crystal  case  theory  remark  result
the gas-phase abstraction Ta((CH3)3CN)(N(CH3)2)3 + CH3 → Ta(CH3C(CH2)(CH3)N)(N(CH3)2)3 + CH4  -  transition-state theory with Eckart tunneling on ωB97M-V//ωB97X-D3(BJ)  not checked against measurements  log10 of the high-pressure-limit rate constant (cm³ molecule⁻¹ s⁻¹) at 100 °C -19.5; log10 of the high-pressure-limit rate constant (cm³ molecule⁻¹ s⁻¹) at 200 °C -18.3; log10 of the high-pressure-limit rate constant (cm³ molecule⁻¹ s⁻¹) at 300 °C -17.4; log10 of the high-pressure-limit rate constant (cm³ molecule⁻¹ s⁻¹) at 400 °C -16.7
Mo((CH₃)₃CN)2(N(CH₃)₂)2* → Mo((CH₃)₃CN)2(N(CH₃)₂)* + N(CH₃)₂* step on Mo(110) with a preadsorbed CO layer of 4.6 nm⁻²  lateral cell area: 1.75 nm²  harmonic transition-state theory on rev-vdW-DF2  this method missed its lab check on clean surfaces' barriers; any barrier to entering the layer is left out; may be too fast, as any rise to the separated fragments isn't counted  decadic logarithm of the reactive sticking coefficient at 300 °C in the absence of blocking by the layer 0.0
α-cristobalite SiO2(101) with 4.9 single silanols per nm²  band of the C-H stretch of CH bonded to two C and Ru (5 modes per cell) at the reacting site before the step O-Ru(C5H5)* + H2O + H2O → O-Ru(OH)* + CpH + H2O (earlier: RuCp2 binds at O-H and loses Cp as CpH), 1.6 nm² cell  r²SCAN+rVV10  not checked against measurements  absolute IR intensity A per cell (E-field perpendicular to the surface) 2.8 km/mol
rock salt Al0.67Sc0.33N with Zn on 2.08% of the cation sites and Hf on 2.08% of the cation sites  stress-free, one quasi-random Al30Sc16HfZnN48 cell  DFT-LDA  not checked against measurements  unit-cell dimension a 4.194 Å
amorphous In-Ga mixed oxide with a molar In-to-Ga ratio of 1:1  O atom (bonded to 2 In and 1 Ga; 2.75 Å from the defect) at an O vacancy holding one H (charge +1; as H on metal; the missing O was bonded to 3 In and 1 Ga; nearest metals In at 2.0 Å, In at 2.1 Å, Ga at 2.4 Å, In at 2.6 Å and In at 3.8 Å)  DFT (r2SCAN)  such values missed their lab check; a learned potential made the glass  oxygen-17 quadrupolar coupling C_Q 4.91 MHz; EFG tensor asymmetry 0.52
perovskite CaTiO3 with 1 W for Ti and 1 Ca vacancy in 8 formula units  lowest arrangement found, stress-free, space group P1, pseudocubic axes a ≤ b ≤ c, single domain at 0 K and fixed strain  DFT-LDA  the same calculation in r2SCAN+rVV10 missed its lab check; the perovskite cell's tilts and polarity may come from its cation order; the cell is polar, so this may be a frozen ferroelectric's response; r2SCAN+rVV10 overestimates undoped CaTiO3's permittivity  lowest eigenvalue of ε(0) 120; middle eigenvalue of the static dielectric tensor 129; largest eigenvalue of the static dielectric tensor 159
GaN(0001) with 3 Cl per 4 outermost Ga atoms  etch step *GaCl + HCl(g) → *GaCl-Cl + H (on 1 N), where Cl is shared with Ga and Ga (HCl splitting its H-Cl bond), one Ga at the site coordinated before the step to N at 1.94, 1.95 and 1.97 Å and Cl at 2.17 Å, 1.05 nm² simulation cell  ωB97M-V//r²SCAN+rVV10  not checked against measurements; a higher saddle may lie on the way; a lower path may exist; the polar slab has an unscreened field; the saddle covers only a later part of the step  reaction barrier with respect to the adsorbed reactant 2.25 eV; apparent activation barrier relative to the separated reactants 2.06 eV; overall barrier (largest rise from any state to a later one) 2.25 eV
diffusion of the O interstitial or interstitialcy along the Σ13 (510)[001] symmetric tilt grain boundary in rock-salt TiN  -  DFT (r2SCAN)  not checked against measurements  migration barrier E_m, [001] direction 1.11 eV; migration barrier E_m, [15̄0] direction 4.93 eV; lowest activation energy for migration along the boundary minus that in the bulk 0.05 eV; migration barrier in the easiest direction minus the bulk's, plus the segregation energy -6.08 eV